Calculated properties

## Fe8SnSe18 (Pnnm)
r2SCAN+rVV10 results
D_calc: 7.05 g/cc
formation energy ΔEcp relative to the most competing phases: 67 meV per atom
atomization energy per atom: 3.67 eV/atom

## CaCd2F6 (P-3m1)
r²SCAN results
D_calc: 5.31 g/cc
formation energy ΔEcp relative to the most competing phases: 1 meV per atom
atomization energy per atom: 4.11 eV/atom

## Ca2MnPtSi2O10 (P2/c)
r²SCAN results
D_calc: 5.04 g/cc
formation energy ΔEcp relative to the most competing phases: 32 meV per atom
atomization energy per atom: 5.69 eV/atom

## ZrCu2P2 (I4/mmm)
r²SCAN results
D_calc: 6.45 g/cc
formation energy ΔEcp relative to the most competing phases: 251 meV per atom
atomization energy per atom: 4.58 eV/atom
Fermi-level density of states: 0.33 per eV per atom

## NaSc2Ti4Nb4N11 (P-3m1)
r²SCAN results
D_calc: 5.95 g/cc
atomization energy per atom: 6.49 eV/atom
Fermi-level density of states: 0.108 per eV per atom

## Zn7CoSe8 (F-43m)
r²SCAN results
D_calc: 5.27 g/cc
formation energy ΔEcp relative to the most competing phases: 5 meV per atom
atomization energy per atom: 2.98 eV/atom

## alpha-zinc diphosphide (P43212)
r²SCAN results
D_calc: 3.59 g/cc
formation energy ΔEcp relative to the most competing phases: -122 meV per atom
atomization energy per atom: 3.08 eV/atom
experimental value: density 3.51 g/cm³ (tetragonal)

## Sc3Ta3Ru8Sn2 (Pm-3m)
r2SCAN+rVV10 results
D_calc: 11.34 g/cc
formation energy ΔEcp relative to the most competing phases: -52 meV per atom
atomization energy per atom: 6.76 eV/atom
Fermi-level density of states: 0.07 per eV per atom

## Ti6Ta2Co17Al7 (Fm-3m)
r²SCAN results
D_calc: 7.72 g/cc
atomization energy per atom: 5.18 eV/atom

## Mn2Co3Ni (Cmmm)
r²SCAN results
D_calc: 8.24 g/cc
formation energy ΔEcp relative to the most competing phases: 123 meV per atom
atomization energy per atom: 4.27 eV/atom
Fermi-level density of states: 0.86 per eV per atom

## La11AgNb4O28 (P1)
r²SCAN results
D_calc: 6.24 g/cc
formation energy ΔEcp relative to the most competing phases: 27 meV per atom
atomization energy per atom: 6.79 eV/atom

## ScNi4Cu (F-43m)
r²SCAN results
D_calc: 7.78 g/cc
formation energy ΔEcp relative to the most competing phases: 1 meV per atom
atomization energy per atom: 4.68 eV/atom
Fermi-level density of states: 0.91 per eV per atom

## MnCu3As2 (Pmma)
r²SCAN results
D_calc: 7.10 g/cc
atomization energy per atom: 3.42 eV/atom
Fermi-level density of states: 0.283 per eV per atom

## Sc6Ni16Si7 (Fm-3m)
r²SCAN results
D_calc: 6.38 g/cc
formation energy ΔEcp relative to the most competing phases: -51 meV per atom
atomization energy per atom: 5.29 eV/atom
Fermi-level density of states: 0.66 per eV per atom

## Cu6Zn7Al4Se8S8 (P1)
r²SCAN results
D_calc: 4.60 g/cc
formation energy ΔEcp relative to the most competing phases: 58 meV per atom
atomization energy per atom: 3.57 eV/atom

## CaSnN2 (Pna21)
r2SCAN+rVV10 results
D_calc: 4.75 g/cc
formation energy ΔEcp relative to the most competing phases: 58 meV per atom
atomization energy per atom: 4.44 eV/atom

## Zr5CSb3 (Pnma)
r²SCAN results
D_calc: 7.04 g/cc
formation energy ΔEcp relative to the most competing phases: 193 meV per atom
atomization energy per atom: 5.54 eV/atom
Fermi-level density of states: 0.39 per eV per atom

## SnS (I-4)
r2SCAN+rVV10 results
D_calc: 4.48 g/cc
formation energy ΔEcp relative to the most competing phases: 133 meV per atom
atomization energy per atom: 3.66 eV/atom
experimental value: SnS (Pnma): cohesive energy 682 kJ/mol, or 3.53 eV per atom (heats of formation); SnS (herzenbergite, Pnma): density 5.22 g/cm³

## Mo2AlC (P-6m2)
r²SCAN results
D_calc: 7.33 g/cc
Fermi-level density of states: 0.537 per eV per atom

## TlNi3S4 (Fmm2)
r²SCAN results
D_calc: 4.61 g/cc
atomization energy per atom: 3.88 eV/atom
Fermi-level density of states: 0.474 per eV per atom

## BaZr5TlN (Pmmn)
GGA-PBEsol results
D_calc: 6.94 g/cc
formation energy ΔEcp relative to the most competing phases: 77 meV per atom
Fermi-level density of states: 1.01 per eV per atom

## HfTi2Nb2C4As (P63/mmc)
r²SCAN results
D_calc: 7.91 g/cc
formation energy ΔEcp relative to the most competing phases: 2 meV per atom
atomization energy per atom: 7.11 eV/atom
Fermi-level density of states: 0.39 per eV per atom

## Ba15Ca8Mo8O48 (F-43m)
r²SCAN results
D_calc: 5.50 g/cc
atomization energy per atom: 5.76 eV/atom
Fermi-level density of states: 0.326 per eV per atom

## Ca2Th3Ge3C (P63/mcm)
r²SCAN results
D_calc: 7.60 g/cc
atomization energy per atom: 5.35 eV/atom
Fermi-level density of states: 0.178 per eV per atom

## brucite magnesium dihydroxide
r²SCAN results
D_calc: 2.42 g/cc
formation energy ΔEcp relative to the most competing phases: -20 meV per atom
atomization energy per atom: 4.28 eV/atom
experimental value: density 2.38 g/cm³ (brucite, given as specific gravity), cohesive energy 2005.9 kJ/mol (enthalpy of atomisation at 298 K)

## CuAu-ordered GaAlAs2 (P-4m2)
r2SCAN+rVV10 results
D_calc: 4.52 g/cc
formation energy ΔEcp relative to the most competing phases: 4 meV per atom
atomization energy per atom: 3.74 eV/atom

## ZnAlCrS4 (Imma)
r²SCAN results
D_calc: 3.61 g/cc
formation energy ΔEcp relative to the most competing phases: -2 meV per atom
atomization energy per atom: 4.05 eV/atom

## Ru3Ge (P63/mmc)
r²SCAN results
D_calc: 11.27 g/cc
formation energy ΔEcp relative to the most competing phases: 251 meV per atom
atomization energy per atom: 5.58 eV/atom
Fermi-level density of states: 0.66 per eV per atom

## Zn3H2O2 (P-4m2)
r²SCAN results
D_calc: 4.82 g/cc
formation energy ΔEcp relative to the most competing phases: 81 meV per atom
atomization energy per atom: 2.96 eV/atom

## CoTeSe (P213)
r²SCAN results
D_calc: 7.62 g/cc
formation energy ΔEcp relative to the most competing phases: 22 meV per atom
atomization energy per atom: 3.40 eV/atom
Fermi-level density of states: 0.31 per eV per atom

## WReAl2B2 (Amm2)
r²SCAN results
D_calc: 10.88 g/cc
formation energy ΔEcp relative to the most competing phases: 138 meV per atom
atomization energy per atom: 6.10 eV/atom
Fermi-level density of states: 0.26 per eV per atom

## Li3Ca3Nd3Mg16Zn4 (R3m)
r²SCAN results
D_calc: 2.97 g/cc
formation energy ΔEcp relative to the most competing phases: 55 meV per atom
Fermi-level density of states: 0.53 per eV per atom